Computed values

formula	space group	case	functional	result	expt.
Fe-Co-Pt compound Fe2Co3Pt	Cmmm	uniaxial strain ε = -3% along [001]	PBEsol	unit-cell parameter a 4.152 angstrom; b-axis length 12.31 angstrom; c-axis length 2.722 angstrom; volumetric mass density 11.54 g/cm³; mean nearest-neighbour distance 2.405 angstrom; shortest Pt–neighbor distance in the first coordination shell 2.482 angstrom	-
neodymium cobalt silicide (NdCoSi4)	Cmmm	-	PBE	unit-cell parameter a 10.48 angstrom; b-axis length 11.22 angstrom; c-axis length 3.626 angstrom	-
Ga2PAs	Pmn21	biaxially strained by -1% in the (001) plane	PBEsol	unit-cell parameter a 3.886 angstrom; b-axis length 7.774 angstrom; c-axis length 5.584 angstrom; volumetric mass density 4.830 g/cm³; mean nearest-neighbour distance 2.367 angstrom; shortest As–neighbor distance in the first coordination shell 2.423 angstrom	-
Ta-Nb-Ru compound Ta3NbRu4	I4/mmm	under 12 GPa	PBE	unit-cell parameter a 4.273 angstrom; c-axis length 13.44 angstrom; volumetric mass density 14.07 g/cm³; mean nearest-neighbour distance 2.691 angstrom; shortest Ru–neighbor distance in the first coordination shell 2.665 angstrom; distance from Ru to its farthest first-shell neighbor 3.191 angstrom	-
hafnium molybdenum oxide (HfMoO5)	C2	under 4 GPa	PBEsol	unit-cell parameter a 12.79 angstrom; b-axis length 4.806 angstrom; c-axis length 5.504 angstrom; volumetric mass density 7.168 g/cm³; mean nearest-neighbour distance 1.871 angstrom; shortest O–neighbor distance in the first coordination shell 1.755 angstrom	-
cadmium zinc chloride (CdZnCl4)	C2/m	-	PBE+D3(BJ)	unit-cell parameter a 11.84 angstrom; b-axis length 3.691 angstrom; c-axis length 6.458 angstrom; volumetric mass density 3.829 g/cm³; mean nearest-neighbour distance 2.511 angstrom; β (conventional cell) 100.9 °	-
cadmium zinc telluride (Cd2ZnTe3)	Imm2	biaxially strained by -3% in the (010) plane	PBEsol	unit-cell parameter a 4.343 angstrom; b-axis length 13.84 angstrom; c-axis length 6.176 angstrom; volumetric mass density 6.018 g/cm³; mean nearest-neighbour distance 2.666 angstrom; shortest Zn–neighbor distance in the first coordination shell 2.614 angstrom	-
Sn3PtS7Se	R3m	uniaxial strain ε = -0.5% along [0001]	PBEsol	unit-cell parameter a 7.395 angstrom; c-axis length 17.45 angstrom; volumetric mass density 5.153 g/cm³; mean nearest-neighbour distance 2.472 angstrom; shortest Pt–neighbor distance in the first coordination shell 2.381 angstrom; distance from Pt to its farthest first-shell neighbor 2.386 angstrom	-
AlB2-type MgB2	P6/mmm	-	PBEsol	unit-cell parameter a 3.062 angstrom; c-axis length 3.502 angstrom; volumetric mass density 2.681 g/cm³; mean nearest-neighbour distance 2.008 angstrom	a = 3.074, c = 3.534 Å, density 2.57 g/cm³
cesium lithium tin nitride (CsLiSnN2)	P-4m2	biaxially strained by +1% in the (001) plane	PBEsol	unit-cell parameter a 3.782 angstrom; c-axis length 6.731 angstrom; volumetric mass density 4.943 g/cm³; mean nearest-neighbour distance 2.306 angstrom; shortest Cs–neighbor distance in the first coordination shell 3.068 angstrom; distance from Cs to its farthest first-shell neighbor 3.782 angstrom	-
HfGeSi4N8	I-4	-	PBE	unit-cell parameter a 6.768 angstrom; c-axis length 6.684 angstrom; volumetric mass density 5.159 g/cm³; mean nearest-neighbour distance 1.777 angstrom; shortest Hf–neighbor distance in the first coordination shell 2.012 angstrom; distance from Hf to its farthest first-shell neighbor 2.012 angstrom	-
niobium titanium oxide (NbTi3O8)	C2/m	biaxially strained by +1.2% in the (001) plane	PBE	unit-cell parameter a 9.525 angstrom; b-axis length 6.057 angstrom; c-axis length 4.638 angstrom; volumetric mass density 4.524 g/cm³; mean nearest-neighbour distance 1.994 angstrom; shortest Nb–neighbor distance in the first coordination shell 2.005 angstrom	-
Sb4Te3Se3	Cm	biaxially strained by -0.75% in the (001) plane	LDA	unit-cell parameter a 19.27 angstrom; b-axis length 4.098 angstrom; c-axis length 7.163 angstrom; volumetric mass density 6.554 g/cm³; mean nearest-neighbour distance 2.867 angstrom; shortest Te–neighbor distance in the first coordination shell 2.955 angstrom	-
Pd-Ni-Al compound PdNi9Al2	P4/mmm	biaxially strained by -2% in the (001) plane	PBE	unit-cell parameter a 3.528 angstrom; c-axis length 10.98 angstrom; volumetric mass density 8.364 g/cm³; mean nearest-neighbour distance 2.495 angstrom; shortest Al–neighbor distance in the first coordination shell 2.495 angstrom; distance from Al to its farthest first-shell neighbor 2.522 angstrom	-
Sn2GeSi3N8	Pm	-2% biaxial strain in the (001) plane	PBEsol	unit-cell parameter a 7.827 angstrom; b-axis length 3.031 angstrom; c-axis length 8.049 angstrom; volumetric mass density 4.932 g/cm³; mean nearest-neighbour distance 1.784 angstrom; shortest Sn–neighbor distance in the first coordination shell 1.959 angstrom	-
lanthanum ruthenium indium silicide (La2Ru6InSi3)	Pmm2	uniaxial strain ε = -1.5% along [001]	PBEsol	unit-cell parameter a 3.742 angstrom; b-axis length 5.605 angstrom; c-axis length 9.875 angstrom; volumetric mass density 8.685 g/cm³; mean nearest-neighbour distance 2.571 angstrom; shortest La–neighbor distance in the first coordination shell 3.102 angstrom	-
Cd4Hg2SSe5	P3m1	-	r2SCAN	unit-cell parameter a 4.326 angstrom; c-axis length 21.17 angstrom; volumetric mass density 6.183 g/cm³; mean nearest-neighbour distance 2.635 angstrom; shortest Hg–neighbor distance in the first coordination shell 2.611 angstrom; distance from Hg to its farthest first-shell neighbor 2.687 angstrom	-
cobalt nickel silicide (CoNi3Si8)	Pmmm	biaxially strained by -1% in the (001) plane	PBE	unit-cell parameter a 3.790 angstrom; b-axis length 5.347 angstrom; c-axis length 7.717 angstrom; volumetric mass density 4.881 g/cm³; mean nearest-neighbour distance 2.319 angstrom; shortest Si–neighbor distance in the first coordination shell 2.313 angstrom	-
Ga4TeSe2S	R3m	uniaxial strain ε = -1.5% along [11-20]	PBE+D3(BJ)	unit-cell parameter a 3.810 angstrom; c-axis length 47.65 angstrom; volumetric mass density 5.008 g/cm³; mean nearest-neighbour distance 2.459 angstrom; shortest S–neighbor distance in the first coordination shell 2.400 angstrom; distance from S to its farthest first-shell neighbor 2.417 angstrom	-
Ni2GeSi	Pmm2	-	PBEsol	unit-cell parameter a 3.161 angstrom; b-axis length 3.213 angstrom; c-axis length 4.754 angstrom; volumetric mass density 7.502 g/cm³; mean nearest-neighbour distance 2.342 angstrom	-
tantalum niobium carbide (TaNbC2)	P-6	under 2.5 GPa	PBE	unit-cell parameter a 5.287 angstrom; c-axis length 6.018 angstrom; volumetric mass density 10.19 g/cm³; mean nearest-neighbour distance 2.162 angstrom; shortest C–neighbor distance in the first coordination shell 2.142 angstrom; distance from C to its farthest first-shell neighbor 2.213 angstrom	-
In8P7As	Fmm2	biaxially strained by +1% in the (001) plane	PBEsol	unit-cell parameter a 8.437 angstrom; b-axis length 16.87 angstrom; c-axis length 11.68 angstrom; volumetric mass density 4.835 g/cm³; mean nearest-neighbour distance 2.557 angstrom; shortest In–neighbor distance in the first coordination shell 2.551 angstrom	-
Al5InAs3P3	P1	uniaxial strain ε = +2.4% along [100]	PBEsol	unit-cell parameter a 7.063 angstrom; b-axis length 6.866 angstrom; c-axis length 6.919 angstrom; volumetric mass density 3.468 g/cm³; mean nearest-neighbour distance 2.412 angstrom; shortest In–neighbor distance in the first coordination shell 2.533 angstrom	-
Ta-Fe-Rh compound Ta3Fe2Rh	Cmmm	-	PBE	unit-cell parameter a 4.382 angstrom; b-axis length 13.08 angstrom; c-axis length 3.165 angstrom	-
SnGe4SiN8	C2/m	biaxially strained by +2.4% in the (010) plane	PBE	unit-cell parameter a 10.48 angstrom; b-axis length 5.845 angstrom; c-axis length 6.096 angstrom; volumetric mass density 5.961 g/cm³; mean nearest-neighbour distance 1.971 angstrom; shortest Sn–neighbor distance in the first coordination shell 2.132 angstrom	-
Hf-V-Mo compound HfVMo2	P2/m	-	PBEsol	unit-cell parameter a 2.851 angstrom; b-axis length 4.308 angstrom; c-axis length 5.244 angstrom; volumetric mass density 11.02 g/cm³; mean nearest-neighbour distance 2.658 angstrom; β (conventional cell) 99.61 °	-
AuAl2Bi2	C2/c	-	PBEsol	unit-cell parameter a 11.71 angstrom; b-axis length 6.244 angstrom; c-axis length 6.428 angstrom; volumetric mass density 9.488 g/cm³; mean nearest-neighbour distance 2.694 angstrom; β (conventional cell) 95.05 °	-
Ir-Cd compound Ir4Cd	R-3m	biaxially strained by -1.5% in the (0001) plane	r2SCAN	unit-cell parameter a 2.723 angstrom; c-axis length 34.56 angstrom; volumetric mass density 19.78 g/cm³; mean nearest-neighbour distance 2.703 angstrom; shortest Cd–neighbor distance in the first coordination shell 2.723 angstrom; distance from Cd to its farthest first-shell neighbor 2.915 angstrom	-
magnesium cadmium oxide (Mg5Cd2O7)	C2/m	biaxially strained by -3% in the (001) plane	PBEsol	unit-cell parameter a 9.535 angstrom; b-axis length 4.263 angstrom; c-axis length 7.060 angstrom; volumetric mass density 5.358 g/cm³; mean nearest-neighbour distance 2.063 angstrom; shortest Mg–neighbor distance in the first coordination shell 2.006 angstrom	-
titanium tin sulfide (TiSnS4)	Imma	uniaxial strain ε = -1% along [010]	PBE	unit-cell parameter a 6.982 angstrom; b-axis length 7.361 angstrom; c-axis length 10.44 angstrom; volumetric mass density 3.652 g/cm³; mean nearest-neighbour distance 2.481 angstrom; shortest Ti–neighbor distance in the first coordination shell 2.441 angstrom	-
W3GeSi5	Cm	-2% biaxial strain in the (010) plane	PBEsol	unit-cell parameter a 11.81 angstrom; b-axis length 4.590 angstrom; c-axis length 4.459 angstrom; volumetric mass density 10.70 g/cm³; mean nearest-neighbour distance 2.551 angstrom; shortest Ge–neighbor distance in the first coordination shell 2.580 angstrom	-
magnesium nickel oxide (MgNi2O3)	Immm	-	PBE+U	unit-cell parameter a 2.990 angstrom; b-axis length 4.221 angstrom; c-axis length 8.931 angstrom	-